Computed values

Compound & Space group & Case & Theory & Result \\
\hline
indium aluminum gallium phosphide In₂Al₃GaP₆ & Cm, No. 8 & - & PET-OMAD-S (machine-learned potential) & longitudinal speed of sound in a polycrystal 5.664 km/s; transverse speed of sound in a polycrystal 3.111 km/s; elastic Debye temperature 367.7 K \\
aragonite calcium carbonate(001) surface & Pnma, No. 62 & 7.9 Å thick film & HSE06 & calculated smallest direct gap 5.489 eV \\